First-principles data

KHf7TaC2N8 [Pm] by r2SCAN -> density 10.14 g/cm³, cohesive energy 7.21 eV/atom, states at Fermi level 0.105 per eV per atom
BeSb₂ [C2/c] by r²SCAN+rVV10 -> density 5.38 g/cm³, energy above competing phases 9 meV/atom, cohesive energy 3.14 eV/atom
Ta₈Na₃N₁₂ [P-31m] by r2SCAN -> density 10.65 g/cm³, energy above competing phases 113 meV/atom, cohesive energy 6.51 eV/atom, states at Fermi level 0.33 per eV per atom
Bi₂Ta₅Te₂ [P4/mmm] by r²SCAN+rVV10 -> density 12.14 g/cm³, energy above competing phases 22 meV/atom, cohesive energy 5.91 eV/atom, states at Fermi level 0.50 per eV per atom
ZnSeO3 [Pnma] by r²SCAN+rVV10 -> density 5.67 g/cm³, energy above competing phases 22 meV/atom, cohesive energy 3.80 eV/atom [lab value: ZnSeO3 (α): density 3.94 g/cm³]
InNaTe₂ [R-3m] by r²SCAN+rVV10 -> density 5.49 g/cm³, energy above competing phases 33 meV/atom, cohesive energy 2.89 eV/atom
Li2SrCa3Mg4Al2N8 [C2/m] by r2SCAN -> density 3.21 g/cm³, cohesive energy 4.22 eV/atom
NbSnYO₆ [P2₁/c] by r2SCAN -> density 5.92 g/cm³, cohesive energy 6.31 eV/atom
ordered In₀.₅Ga₀.₅Te [R3m] by r²SCAN+rVV10 -> density 5.50 g/cm³, energy above competing phases 25 meV/atom, cohesive energy 3.06 eV/atom
Hf₃AsN₃ [P-31m] by HSE06 -> density 9.73 g/cm³, energy above competing phases 119 meV/atom
Co3CuGa4 [Im-3m] by r²SCAN+D3 -> density 9.12 g/cm³, states at Fermi level 0.32 per eV per atom
OsPrSi [I4₁md] by r2SCAN -> density 9.34 g/cm³, energy above competing phases 189 meV/atom, states at Fermi level 1.01 per eV per atom
GaInRb₂Te₄ [I-42m] by r²SCAN+rVV10 -> density 5.16 g/cm³, energy above competing phases 4 meV/atom, cohesive energy 3.04 eV/atom
Ta₉W₁₈C₁₈N₉H [Amm2], no spin by r2SCAN -> density 15.34 g/cm³, cohesive energy 7.74 eV/atom, states at Fermi level 0.074 per eV per atom
Y₃C₄I₂ [Cmc2₁] by rev-vdW-DF2 -> density 5.10 g/cm³, energy above competing phases 39 meV/atom, states at Fermi level 0.22 per eV per atom
Ta₃₁Sb₄Se₅ [P4] by r2SCAN -> density 14.28 g/cm³, energy above competing phases 91 meV/atom, cohesive energy 6.93 eV/atom, states at Fermi level 0.65 per eV per atom
Al₅LiO₂N₄ [P2/m] by r2SCAN -> density 2.97 g/cm³, cohesive energy 5.72 eV/atom
YSc22MoSe24S24 [P1] by r2SCAN -> density 4.10 g/cm³, energy above competing phases 91 meV/atom, cohesive energy 4.84 eV/atom
WSi₂P₄ [P6₃/mmc] by r²SCAN+rVV10 -> density 4.63 g/cm³, energy above competing phases -18 meV/atom, cohesive energy 4.90 eV/atom
CsY2AsTe2 [P-3m1] by r²SCAN+rVV10 -> density 5.34 g/cm³, energy above competing phases 39 meV/atom, cohesive energy 4.61 eV/atom
Al₂PdNi₅ [P4/mmm] by r2SCAN -> density 8.13 g/cm³, energy above competing phases 35 meV/atom, cohesive energy 4.76 eV/atom, states at Fermi level 0.48 per eV per atom
Na3Al5Se8 [P422] by r2SCAN -> density 3.71 g/cm³, energy above competing phases 112 meV/atom, cohesive energy 3.61 eV/atom
CsBiHf2S6 [C2/m] by r²SCAN+rVV10 -> density 4.73 g/cm³, energy above competing phases 26 meV/atom, cohesive energy 4.96 eV/atom
TcTi₇O₁₆ [C2/c] by r2SCAN -> density 4.14 g/cm³, energy above competing phases 23 meV/atom, cohesive energy 6.62 eV/atom
AgMg8Cd7Te16 [P-4] by r2SCAN -> density 4.74 g/cm³, energy above competing phases 28 meV/atom, cohesive energy 2.64 eV/atom, states at Fermi level 0.33 per eV per atom
Pt₂IrMo [C2/m] by r2SCAN -> density 18.82 g/cm³, cohesive energy 6.29 eV/atom, states at Fermi level 0.628 per eV per atom
Ba2TiPoO6 [Fm-3m] by r2SCAN -> density 7.05 g/cm³, energy above competing phases 19 meV/atom, cohesive energy 5.44 eV/atom
In₃Te₂ [P-3m1] by r²SCAN+rVV10 -> density 6.55 g/cm³, energy above competing phases 48 meV/atom, cohesive energy 2.89 eV/atom, states at Fermi level 0.30 per eV per atom
Ni₉Mg₂Pr [R-3m] by r2SCAN -> density 7.45 g/cm³, energy above competing phases 4 meV/atom, states at Fermi level 0.68 per eV per atom
Pd₄BaSi₄ [I4/m] by r2SCAN -> density 6.68 g/cm³, cohesive energy 4.71 eV/atom, states at Fermi level 0.56 per eV per atom
Ba₃Li₄Si₂N₆ [C2/m] by r²SCAN+rVV10 -> density 4.84 g/cm³, energy above competing phases 14 meV/atom, cohesive energy 4.46 eV/atom
Al₃₅CmN₃₆ [P3m1] by r2SCAN -> density 3.69 g/cm³, energy above competing phases 35 meV/atom, cohesive energy 5.79 eV/atom